DFT results

r²SCAN run on C4H10Cl2N6O4Zn (P21/c), under an applied pressure of 4 GPa (remark: without LO-TO splitting) finished: highest-frequency Γ mode without LO–TO splitting = 3562 1/cm